| compound | symmetry | case | method | remark | result |
|---|---|---|---|---|---|
| Sr3AuSn3 | P-1 | neutral Sn vacancy (next to 1 Au and 1 Sn), 28-atom cell | r2SCAN+D3(BJ) | - | density of states within about 0.4 eV of the Fermi level 0.302 states/eV per atom |
| Ba4SrInAl5 | P-6m2, no. 187 | La_Ba (14-fold site), 1-in-12 replacement | optB88-vdW | - | density of states within about 0.4 eV of the Fermi level 0.647 states/eV per atom |
| IrRuCo2Ni4Al8 | Fmm2, no. 42 | - | MS-B86bl | doubtful: the average over energy may be far from the value at the Fermi level itself, and can even change the other way | density of states within about 0.4 eV of the Fermi level 0.354 states/eV per atom |
| BaAg2Al2 | I4/mmm | neutral Ba vacancy, 25-atom cell | DFT-r2SCAN | - | density of states within about 0.4 eV of the Fermi level 0.511 states/eV per atom |
| La5YIn6 | C2/m, no. 12 | Vac_In^{×} (next to 6 In, 7 La and 1 Y), 24 atoms per supercell | r2SCAN+SOC | - | density of states within about 0.4 eV of the Fermi level 0.724 states/eV per atom |
| VB (vanadium monoboride) | Pnma, no. 62 | - | DFT-r2SCAN | - | density of states within about 0.4 eV of the Fermi level 0.279 states/eV per atom |
| CrGa4 | R-3m, no. 166 | - | DFT (LDA) | - | density of states within about 0.4 eV of the Fermi level 0.262 states/eV per atom |
| D022 VAl3 | I4/mmm | Bi substituting for Al (site 1 of 2), 1 in 27 | DFT-PBEsol | doubtful: the average over energy may be far from the value at the Fermi level itself, and can even change the other way | density of states within about 0.4 eV of the Fermi level 0.459 states/eV per atom |
| LaCu4P3 | P4/mmm, no. 123 | As_P (4-fold site), 1-in-12 replacement | DFT-PBEsol | - | density of states within about 0.4 eV of the Fermi level 0.331 states/eV per atom |
| C11b Ti2Pd | - | Ir_Ti, 1-in-18 replacement | DFT-HSE06 | - | density of states within about 0.4 eV of the Fermi level 0.553 states/eV per atom |
| Hf2PdAl3 | P63/mmc | neutral Pd-on-Al antisite, 36-atom cell | DFT-PBEsol | - | density of states within about 0.4 eV of the Fermi level 0.796 states/eV per atom |
| ordered Cd0.75Hg0.25SnTe2 | C2/m, no. 12 | - | TM | - | density of states within about 0.4 eV of the Fermi level 0.315 states/eV per atom |
| Ti5Mo | P-1, no. 2 | - | rMS-RPBEl | - | density of states within about 0.4 eV of the Fermi level 1.235 states/eV per atom |
| YNi4Ga6 | P-6m2, no. 187 | Vac_Ga^{×} (12-fold site), 33 atoms per supercell | DFT-PBEsol | - | density of states within about 0.4 eV of the Fermi level 0.447 states/eV per atom |
| PdAu2Ag5 | Pbam, no. 55 | Au_Pd^{×}, 32 atoms per supercell | r2SCAN-L | - | density of states within about 0.4 eV of the Fermi level 0.291 states/eV per atom |
| Pt4PdCu7 | P-3m1, no. 164 | Mn_Cu (site 1 of 4), doped with 3.57% manganese | r2SCAN-L | - | density of states within about 0.4 eV of the Fermi level 0.412 states/eV per atom; spin polarisation near the Fermi level -1.17 %; net spin moment of the cell 4.35 μB; largest spin moment on one atom 3.928 μB |